Simulation summary

According to PBEsol, spinel CoCr2O4 has an E_f of -1.61 eV/atom. As measured, it has a formation enthalpy of -1438 kJ/mol (298 K). According to SevenNet-l3i5 (machine-learned potential), NiCu in P-6m2 has an E_f of 0.02 eV/atom. At the PBEsol level, tetragonal Fe2PtPd in I4/mmm, #139 shows an E_f of -0.13 eV/atom. At the r2SCAN level, SnSiO4 in C2 (remark: doubtful: it includes the strain energy of another functional's geometry) shows an E_f of -2.24 eV/atom. According to PET-OMat-S (machine-learned potential), orthorhombic Hf3Ta5N8 in Pmm2, #25 has an E_f of -1.36 eV/atom. According to RPBE, rhombohedral IrCoSi4 in R-3m, #166 (remark: doubtful: it includes the strain energy of another functional's geometry) has an E_f of -0.37 eV/atom. At the PBEsol level, monoclinic Sc5AlN6 in C2/m, #12 shows an E_f of -1.92 eV/atom. According to MACE-MPA-0 (machine-learned potential), AlBN2 in Pmma (remark: doubtful: it includes the strain energy of another functional's geometry) has an E_f of -0.87 eV/atom.